Computed values

formula	system	functional	remark	result
Si diffusion along the symmetric tilt grain boundary of hcp Ru with boundary plane (11-21) and tilt axis [1-100]	-	DFT-PBEsol	the same calculation in r2SCAN missed its lab check	diffusion activation energy along [1-100], including any defect formation 3.27 eV; diffusion activation energy along [11-2-6], including any defect formation 3.37 eV; activation energy difference relative to bulk diffusion, along the easiest direction -1.35 eV; difference between grain-boundary and bulk activation energies plus segregation energy (lowest-barrier direction) -2.12 eV
Ga diffusion in fcc Rh (bulk)	-	DFT-PBEsol	the same calculation in r2SCAN missed its lab check	activation energy of diffusion, Ea, with any defect formation energy included 3.71 eV
Ru diffusion along the Σ5(210)[001] STGB in fcc Cu	-	DFT-r2SCAN	this method missed its lab check	diffusion activation energy along [001], including any defect formation 1.08 eV; diffusion activation energy along [1-20], including any defect formation 1.23 eV; activation energy difference relative to bulk diffusion, along the easiest direction -1.32 eV; difference between grain-boundary and bulk activation energies plus segregation energy (lowest-barrier direction) -1.40 eV
Si diffusion along the coincidence interface of W(001) with TiN(001)	matched at 8:9 surface cells, rotated by 45°, TiN strained by -0.2% and -0.2%	RPBE	the same calculation in r2SCAN missed its lab check; an idealized interface	diffusion activation energy along [010], including any defect formation 3.21 eV; diffusion activation energy along [-100], including any defect formation 3.12 eV; activation energy difference relative to bulk diffusion, along the easiest direction -1.57 eV; difference between grain-boundary and bulk activation energies plus segregation energy (lowest-barrier direction) -3.27 eV
F diffusion along the coincidence interface of Ru(0001) with Si-terminated 3C-SiC(111)	near-coincidence 4:3 cell, rotated through 30°, SiC layer under 1.4% and 1.4% in-plane strain	DFT-r2SCAN	this method missed its lab check; an idealized interface	diffusion activation energy along [2-1-10], including any defect formation 1.91 eV; diffusion activation energy along [01-10], including any defect formation 1.91 eV
B diffusion along the Σ5 (310)[001] symmetric tilt grain boundary in fcc Ir	-	DFT-PBEsol	the same calculation in r2SCAN missed its lab check	diffusion activation energy along [001], including any defect formation 1.27 eV; diffusion activation energy along [1-30], including any defect formation 1.17 eV; activation energy difference relative to bulk diffusion, along the easiest direction -1.33 eV; difference between grain-boundary and bulk activation energies plus segregation energy (lowest-barrier direction) -3.28 eV
Ga diffusion along the Cu(111)/N-terminated TiN(111) coincidence interface	near-coincidence 4:3 cell, rotated through 30°, TiN layer under -2.4% and -2.4% in-plane strain	DFT-r2SCAN	this method missed its lab check; an idealized interface	diffusion activation energy along [-101], including any defect formation 0.86 eV; diffusion activation energy along [1-21], including any defect formation 0.86 eV; activation energy difference relative to bulk diffusion, along the easiest direction -1.01 eV; difference between grain-boundary and bulk activation energies plus segregation energy (lowest-barrier direction) -0.99 eV
Al diffusion along the Σ19 (116)[1-10] symmetric tilt grain boundary in bcc Mo	-	DFT-r2SCAN	this method missed its lab check	diffusion activation energy along [1-10], including any defect formation 1.52 eV
diffusion of N along the Cu(111)–β-Si3N4(0001) coincidence boundary	near-coincidence 9:1 cell, rotated through 0°, Si3N4 layer under -0.3% and -0.3% in-plane strain	DFT-r2SCAN	this method missed its lab check; an idealized interface	diffusion activation energy along [-101], including any defect formation 2.37 eV; diffusion activation energy along [1-21], including any defect formation 2.37 eV; activation energy difference relative to bulk diffusion, along the easiest direction 1.29 eV; difference between grain-boundary and bulk activation energies plus segregation energy (lowest-barrier direction) -0.65 eV
Sn diffusion along the coincidence interface of Cu(111) with C-terminated 3C-SiC(-1-1-1)	matched at 13:9 surface cells, rotated by 13.9°, SiC strained by -1.4% and -1.4%	DFT-r2SCAN	this method missed its lab check; an idealized interface	diffusion activation energy along [-101], including any defect formation 1.61 eV; diffusion activation energy along [1-21], including any defect formation 1.61 eV; activation energy difference relative to bulk diffusion, along the easiest direction -0.06 eV; difference between grain-boundary and bulk activation energies plus segregation energy (lowest-barrier direction) -0.36 eV
Mo diffusion along the coincidence interface of Ir(111) with O-terminated α-quartz SiO2(0001)	near-coincidence 13:4 cell, rotated through 13.9°, SiO2 layer under -0.4% and -0.4% in-plane strain	DFT-PBEsol	the same calculation in r2SCAN missed its lab check; an idealized interface; metastable, as the host can rebuild around the defect	diffusion activation energy along [-101], including any defect formation 2.49 eV; diffusion activation energy along [1-21], including any defect formation 2.49 eV; activation energy difference relative to bulk diffusion, along the easiest direction -2.47 eV; difference between grain-boundary and bulk activation energies plus segregation energy (lowest-barrier direction) -3.67 eV